DFT results

With DFT (r2SCAN), we obtain for HfZr5N5 (C2/m) a width of hyperbolic range of 0.00 eV and a mean interband ε2 from 800 to 2500 nm of 39.
With r2SCAN+rVV10, we obtain for La6As2Se3S (C2/m) a width of hyperbolic range of 0.00 eV and a mean interband ε2 from 800 to 2500 nm of 4.9.
With DFT (r2SCAN), we obtain for Mg6Pt5Cu (P2/m) a width of hyperbolic range of 0.00 eV and a mean interband ε2 from 800 to 2500 nm of 34.
Calculations on IrZn3 (P6_3/mmc) with DFT (r2SCAN) yield a width of hyperbolic range of 0.00 eV and a mean interband ε2 from 800 to 2500 nm of 38.
Calculations on Sc2NbZn6 (P6/mmm) with DFT (r2SCAN) yield a width of hyperbolic range of 0.00 eV and a mean interband ε2 from 800 to 2500 nm of 33.
Calculations on AuSn4As2 (P-1) with r2SCAN+rVV10 yield a width of hyperbolic range of 0.00 eV and a mean interband ε2 from 800 to 2500 nm of 53.
With DFT (r2SCAN), we obtain for Ni6PtB3 (P2_1/m) a width of hyperbolic range of 0.00 eV and a mean interband ε2 from 800 to 2500 nm of 47.
Calculations on CaZnIn4 (Cmcm) with DFT (r2SCAN) yield a width of hyperbolic range of 0.00 eV and a mean interband ε2 from 800 to 2500 nm of 65.
With DFT (r2SCAN), we obtain for Fe5B2P (I4/mcm) a width of hyperbolic range of 0.00 eV and a mean interband ε2 from 800 to 2500 nm of 41.
Calculations on MgAgIn (P-62m) with DFT (r2SCAN) yield a width of hyperbolic range of 0.00 eV and a mean interband ε2 from 800 to 2500 nm of 48.
Calculations on Ti6ZnSb2 (P-62m) with DFT (r2SCAN) yield a width of hyperbolic range of 0.00 eV and a mean interband ε2 from 800 to 2500 nm of 35.
Calculations on ScMg3In (R3m) with DFT (r2SCAN) yield a width of hyperbolic range of 0.00 eV and a mean interband ε2 from 800 to 2500 nm of 45.
With DFT (r2SCAN), we obtain for Zr2Cu4As5 (I4/mmm) a width of hyperbolic range of 0.00 eV and a mean interband ε2 from 800 to 2500 nm of 39.
Calculations on ScMnGa2 (Cmcm) with DFT (r2SCAN) yield a width of hyperbolic range of 0.00 eV and a mean interband ε2 from 800 to 2500 nm of 26.
Calculations on In3Te4 (R-3m) with r2SCAN+rVV10 yield a width of hyperbolic range of 0.40 eV and a mean interband ε2 from 800 to 2500 nm of 10.
With DFT (r2SCAN), we obtain for CrNi2Rh (P4/mmm) a width of hyperbolic range of 0.00 eV and a mean interband ε2 from 800 to 2500 nm of 43.